Simulation summary

According to N12, Pd₂RuLa₃Mg₃ in P6̄2m has a volume per atom of 23.1 Å3/atom.
According to PET-MAD-S 1.6 (machine-learned potential), Ag2ZnSiSe2Te2 in C2 has a volume per atom of 26.8 Å3/atom.
At the DFT-HSE06 level, PbCo₅Ge in P4/mmm (remark: doubtful: the cell isn't fully relaxed) shows a volume per atom of 15.3 Å3/atom.
According to DFT-PBEsol, MgNa₄Si₂Se₆ in C2 (-3% uniaxial strain along [100]) has a volume per atom of 22.9 Å3/atom.